DFT results

Compound, Symmetry, Case, Method, Remark, "Change in formation energy at a hydrostatic volume change of -1.5% (charge -1, Fermi level at the valence band top) [meV]", "Change in formation energy at a hydrostatic volume change of +1.5% (charge -1, Fermi level at the valence band top) [meV]", "Change in formation energy at -2% biaxial strain in the (001) plane (charge -1, Fermi level at the valence band top) [meV]", "Change in formation energy at +2% biaxial strain in the (001) plane (charge -1, Fermi level at the valence band top) [meV]", "Change in formation energy at -1% strain under uniaxial stress along [100] in the most favourable orientation (charge -1, Fermi level at the valence band top) [meV]", "Change in formation energy at +1% strain under uniaxial stress along [100] in the most favourable orientation (charge -1, Fermi level at the valence band top) [meV]"
4H-SiC, #186, "oxygen atom occupying a carbon lattice site adjacent to a gallium atom occupying a silicon lattice site (OC–GaSi), charge-state-specific ground-state geometry", HSE, not checked against measurements, 146, -148, 134, -476, -118, -197